r²SCAN run on (001)-oriented Ba3In2O5Te surface (P4/mmm) (remark: may be polar) finished: surface formation energy = 1.05 J m-2
r²SCAN run on hafnium manganese nitride (Hf3MnN) (Cmcm), (110) face finished: surface formation energy = 2.11 J m-2